{"compound": "TaAs", "space_group": "I4_1md", "system": "uniaxial [100] strain of +1%", "method": "optPBE-vdW", "E(ε) − E(0) [meV per atom]": 0.812, "uniaxial stress (tension positive) [GPa]": 1.486}
{"compound": "Fe2Ni9Sn", "space_group": "P4/mmm", "method": "PBEsol+SOC", "magnetic moment [μB per atom]": 0.83}
{"compound": "C6F8O4", "space_group": "P-1", "system": "4.5 GPa", "method": "rVV10", "wavenumber of the lowest-lying optical phonon at the Brillouin zone centre (negative if imaginary) [cm^-1]": 77.29}
{"compound": "Ta6Al7", "space_group": "R-3m", "system": "-3% uniaxial strain along [11-20], other dimensions held", "method": "optPBE-vdW", "DOS within ~0.4 eV of E_F [states/eV per atom]": 0.590, "E(ε) − E(0) [meV per atom]": 14.36, "uniaxial stress (tension positive) [GPa]": -9.762}